Simulation summary

Within r2SCAN, GaSiP (space group R3m) is found to have a lattice thermal conductivity along the a axis at 300 K from the Boltzmann transport equation with r2SCAN of 61.96 W m-1 K-1, a κ$_{ph}$(300 K) parallel to b from the Peierls–Boltzmann equation at the r²SCAN level of 61.96 W m-1 K-1, a lattice thermal conductivity along the c axis at 300 K (BTE, r2SCAN) of 42.38 W m-1 K-1, a Λ$_{50}$ at 300 K (phonon BTE, r2SCAN) of 519.7 nm, a κ$_L$ (avg., isotopically pure, 300 K, r2SCAN-BTE) of 57.95 W m-1 K-1 and a four-phonon contribution to the total scattering rate of heat-carrying phonons at 300 K (BTE, r2SCAN) of 6.8 %.
Ta3N5 (space group Cmcm) was studied in r²SCAN with the gap of HSE06, with independent particles, where its film extinction coefficient at 365 nm equals 0.73 and its film refractive index at 365 nm equals 3.76.
Within r²SCAN, harmonic, NaPbF$_3$ (space group Pnma) is found to have a lowest Γ-point optical phonon frequency (r2SCAN, negative if imaginary) of -31 cm^-1, a r2SCAN frequency of the highest-lying Γ phonon before the LO-TO correction of 359 cm^-1, a lowest phonon frequency at cell-doubling wave vectors from r2SCAN (negative values denote imaginary modes) of -15 cm^-1, a wavenumber of the largest imaginary mode at the r²SCAN level (written as negative, 0 if absent) of -31 cm^-1 and a maximum phonon frequency (r2SCAN) of 413 cm^-1.
Within r2SCAN, Cu$_2$HgGeTe$_2$S$_2$ (space group C2) is found to have an atomic volume of 24.0 Å3/atom.